formula  case  theory  remark  result
SiCl2I2* → SiClI2* + Cl* on the Si-terminated (10-11) surface of hexagonal MoSi2  -  harmonic transition-state theory on RPBE//rev-vdW-DF2  the surface itself rearranges; an earlier saddle may be higher  log10(k_rev/s⁻¹) at 300 °C, per site at unit coverages 2.0
Pb-doped monoclinic Hf0.5Zr0.5O2 (P21/c) with Pb on 9.38% of cation sites and charge-compensating vacancies on 4.69% of O sites  zero external stress, random alloy modelled by one Zr15Hf14Pb3O61 SQS  r2SCAN+rVV10  -  mean Z* of Pb 3.31 e; mean Z* of Hf 5.19 e; mean Z* of Zr 5.29 e; mean Z* of O -2.66 e